{"formula": "Ru in place of one Al atom 2.7 Å below the Al-terminated γ-TiAl(110) surface", "case": "indices of the four-atom cell", "xc": "BEEF-vdW on rescaled rev-vdW-DF2 geometries", "remark": "the same calculation in rev-vdW-DF2 missed its lab check on pure metals", "reaction energy ΔE for host + Ru(s) → Ru-substituted host + Al(s) [eV]": -0.17, "E_seg (vs. equivalent site 5.5 Å deep, negative when this site is preferred) [eV]": 0.00}
{"formula": "W_Si in NbSi2(10-12) (Si termination, depth 0.4 Å)", "xc": "rev-vdW-DF2", "remark": "this method missed its lab check on pure metals", "reaction energy ΔE for host + W(s) → W-substituted host + Si(s) [eV]": 2.86, "E_seg (vs. equivalent site 4.1 Å deep, negative when this site is preferred) [eV]": 0.45}
{"formula": "one Ge atom filling a single Si vacancy 4.4 Å beneath the Co/Si-terminated (100) facet of CoSi", "xc": "RPBE on rescaled rev-vdW-DF2 geometries", "remark": "the same calculation in rev-vdW-DF2 missed its lab check on pure metals; the clean slab may be magnetic", "reaction energy ΔE for host + Ge(s) → Ge-substituted host + Si(s) [eV]": 1.02}
{"formula": "B substituting for one Mo atom in the first layer of the Mo(110) surface", "xc": "r²SCAN+rVV10 on rescaled rev-vdW-DF2 geometries", "remark": "the same calculation in rev-vdW-DF2 missed its lab check on pure metals", "E_form(B_Mo) with respect to BH3(g) − 3/2 H2(g) and solid Mo [eV]": -0.43, "E_seg (vs. equivalent site 4.4 Å deep, negative when this site is preferred) [eV]": -1.47}